Simulation summary

We ran DFT (PBE) on Ba<sub>2</sub>SrTi<sub>3</sub>O<sub>9</sub> (space group Pmm2, No. 25) (+1% uniaxial strain along [100]) and found that its mean atomic volume is 13.1 Å³ per atom. We ran GLLB-SC on Ge<sub>3</sub>SiO<sub>8</sub> (space group P2, No. 3) (+0.5% biaxial strain in the (001) plane) and found that its hole effective mass (harmonic mean over directions) is 1.055 mₑ. We ran SevenNet-l3i5 (machine-learned potential) on L12 Ag3In (space group Pm-3m) and found that its ΔE<sub>f</sub> is -0.05 eV atom⁻¹. When PtCoCuAl (space group P4mm, No. 99) is calculated with r2SCAN meta-GGA, the net magnetic moment μ is 0.35 μB/atom. When chalcopyrite ZnSiAs2 (space group I-42d) is calculated with PBE+D3(BJ), the calculated direct band gap is 1.130 eV. In the lab, it shows a smallest direct gap of 2.13 eV (chalcopyrite, 300 K, A transition, pseudodirect material). When TaAl<sub>2</sub> (space group Fm-3m, No. 225) is calculated with EAM (force field), the mean atomic volume is 21.8 Å³ per atom. When Zr3P2S3 (space group P-62m) (-1.5% uniaxial strain along [0001]) is calculated with PW91, the N(E) within ~0.2 eV of E<sub>F</sub> is 0.184 states/eV per atom. When PdFeZn<sub>2</sub> (space group P4/mmm, No. 123) is calculated with DFT (PBE), the mean atomic volume is 13.7 Å³ per atom.